Computed values

[r2SCAN + one-dimensional multiphonon theory with HSE06 coupling] sapphire (Al2O3), fluorine dopant on an oxygen site paired with an interstitial hydrogen atom (F_O–H_i), spin state with total moment 1 μB for defect charge +1 and 0 μB for defect charge 0 (remark: one charge is never the lowest (negative U); one vibration describes it poorly; from an extrapolated curve; such values missed their lab check badly, and real capture can be far faster): direct non-radiative multiphonon capture cross-section for holes at 300 K, defect initially in charge state 0 = 1.6e-16 cm²
[GGA-PBEsol] diffusion of Al along the coincidence interface between Ir(111) and N-terminated TiN(111), coincidence-site match of 16:13 surface cells, θ = 13.9°, TiN strain 0.8%, 0.8% (remark: the same calculation in r2SCAN missed its lab check; an idealized interface): relative stability of substitutional Al (energy above the lowest-energy Al state there) = 0.23 eV, E(Al_Ir + V_Ir pair) − E(most stable Al state there) = 1.20 eV, Al interstitial(cy) energy relative to the Al ground-state configuration there = 0.00 eV
[r2SCAN+rVV10] pristine Cu(111), band of the Ru-O stretch of O bonded to Ru (one mode per cell) at the reacting site after the step RuO4 → RuO3* + O*, slab model with a cell area of 0.9 nm² (remark: the product may have lower forms): average length of the stretching bonds = 1.668 Å, axial component of the bond's Cartesian interatomic force constant = 40.5 eV/Å²
[r2SCAN with HSE06 band edges] ordered Hf0.5Zr0.5O2 (space group Cmmm), manganese dopant on a zirconium site (Mn_Zr) (remark: less sure for a partly filled d or f shell; the host's gap may be too narrow; this method missed its lab check): ε(-1/0) − E_v = 2.35 eV, E_c − ε(-1/0) = 2.95 eV, ε(-2/-1) − E_v = 2.96 eV, E_c − ε(-2/-1) = 2.33 eV
[DD-r2SCAN] wurtzite AlN, silicon dopant on an aluminum site paired with a nitrogen vacancy (Si_Al–V_N), spin state with total moment 0 μB for defect charge +2 and 1 μB for defect charge +1 (remark: the pair isn't bound at some charges): mass-weighted displacement ΔQ between charge states +2 and +1 = 2.09 amu^½ Å, largest shift in atomic position between the relaxed +2 and +1 charge states = 0.24 Å
[r2SCAN+rVV10] antipolar Pbca phase of ZrO2 with La and Nb substituted on 6.25% and 6.25% of the cation sites, respectively, Zr28La2Nb2O64 SQS supercell, one configuration, matched to the polar phase's (001) plane at +2% biaxial strain, own lowest-energy orientation: effective coordination number (ECN) of La = 6.9, average bond length l_av of La = 2.396 Å, effective coordination number (ECN) of Zr = 6.7, average bond length l_av of Zr = 2.164 Å, effective coordination number (ECN) of Nb = 6.5, average bond length l_av of Nb = 2.063 Å
[rev-vdW-DF2 on r2SCAN+rVV10 geometries] amorphous phase of GeSe, reaction Ge-Ge + H2S → Ge-SH + H-Ge of one molecule with one Ge-Ge bond, one scissile bond of 2.6 Å chosen for a low-energy transition state, 2 Se and 1 Ge around the attacked Ge, 2 Se and 2 Ge around the leaving Ge at 103°, 110° and 127° to the scissile bond (remark: the same calculation in r2SCAN+rVV10 missed its lab check on reaction energies; a learned potential made the glass; other bonds change too; includes a lasting rearrangement of the glass): overall reaction energy from the free gas molecule and guest-free glass to the product (negative if downhill) = 0.46 eV
[optB86b-vdW on r2SCAN geometries] TaN (space group P-62m), Be migration by the vacancy mechanism, on Ta's site, paired with a vacancy of Ta (remark: not checked against measurements; may not be converged with the cell's size): solute–vacancy binding enthalpy at 0 K (positive when the pair is bound) = 0.36 eV
[r2SCAN ΔSCF on r2SCAN+rVV10 geometries] Ge(100)-(2×1) slab with one OH at the same end of every dimer in a row and one H at the opposite end, C atom (in C5H2F6O2; bonded to O and 2 C, and to O of the surface) of reacted hexafluoroacetylacetone (enol) (turned into C5H3F6O3 (with OH from the slab, on Ge)), at a coverage of 0.78/nm² (remark: not checked against measurements; other products may be lower): C 1s core-electron binding energy (CEBE) shift relative to C attached to O and 2 C in hexafluoroacetylacetone vapor, with heavy neighbors 1.23, 1.43 and 1.54 Å away = -1.34 eV, initial-state part of the C 1s shift (relative to C bonded to O and 2 C in gaseous Hhfac, 1.23, 1.43 and 1.54 Å from its heavy neighbours) = 0.15 eV, final-state (screening) part of the C 1s shift (relative to C bonded to O and 2 C in gaseous Hhfac, 1.23, 1.43 and 1.54 Å from its heavy neighbours) = -1.49 eV
[HSE] monoclinic HfO2 (space group P21/c), indium dopant on a hafnium site paired with an interstitial hydrogen atom (In_Hf–H_i), spin state with total moment 0 μB for defect charge 0 and 1 μB for defect charge -1 (remark: one charge is never the lowest (negative U); the host also self-traps holes; such values missed their lab check): free-to-bound emission linewidth at 0 K (hole capture in charge state -1) = 0.54 eV
[harmonic transition-state theory on optB88-vdW//rev-vdW-DF2] reaction Mo(CH2CHCH2)Cp(CO)2* → MoCp(CO)2* + CH2CHCH2* on Mo(321) precovered with 10.8 NH per nm², periodic surface cell of 1.67 square nanometres (remark: the same calculation in rev-vdW-DF2 missed its lab check on clean surfaces' barriers; an adsorbed state may be short-lived; it may split as it lands; only an estimate, as no saddle converged; may be too fast, as any rise to the separated fragments isn't counted): lg(k_fwd/s⁻¹) at 200 °C = -0.2, lg(k_fwd/s⁻¹) at 300 °C = 1.9, lg(k_fwd/s⁻¹) at 400 °C = 3.4
[rev-vdW-DF2//r2SCAN+rVV10] bare β-Si3N4(0001), reaction Ti(NMe2)3* → Ti(NMe2)2* + NMe2* (further dissociation; following Ti(NMe2)4 → Ti(NMe2)3* + NMe2*; the grafted Ti is bonded to three N of the surface), computational cell spanning 1.50 nm^2 (remark: not checked against measurements; the initial surface has a lower form): reaction energy = -1.05 eV